Computed values

## Sb-substituted 3C-SiC (F-43m) at a doping level of 1.5×10²¹ atoms/cm³ (3.12% of Si lattice positions), periodically repeated neutral dopants, lattice constants fixed at the undoped r2SCAN values, no SOC
HSE06 on r2SCAN geometries results
remark: not checked against measurements
number of free electrons per dopant atom: 1
calculated forbidden energy gap of the dopant-free host: 2.223 eV

## gas-phase TeH(SH) fragmentation yielding TeH and SH
PBE0-D3(BJ)//ωB97X-D3(BJ) results
remark: not checked against measurements
BDE at 0 K: 2.17 eV

## β-Si3N4(0001) with 6.0 NH2 and 6.0 NH per nm², band of the antisymmetric N-C stretch of CH3 bonded to N (mixed with the skeletal bend at Si bonded to two C and two N; rock of CH3 bonded to N; one mode per cell) at the reacting site after the step N-H* + SiMe3(NMe2) → N-SiMe2(NMe2)* + CH4, 1.5 nm² cell
r2SCAN+rVV10 results
remark: the product may have lower forms
mean length of the bonds involved in the stretch: 1.453 Å
bond-parallel Cartesian force constant k∥ between the two bonded atoms: 20.5 eV/Å²
portion of the band attributable to the stated motion: 57 %

## clean Cu(111), reaction C6H4N3* + H2 → benzotriazole + H* at a full inhibitor layer of benzotriazole (bound by benzotriazole → C6H4N3* + ½ H2; 4.7 per nm²), 1.48 nm² surface unit cell
RPBE//r2SCAN+rVV10 results
remark: r2SCAN+rVV10 missed its lab check on layers' densities and losses
ΔE‡ relative to the separated reactants: 0.67 eV
largest step barrier relative to a minimum on the path: 0.13 eV
reaction energy from the separated reactants to the adsorbed products: -0.37 eV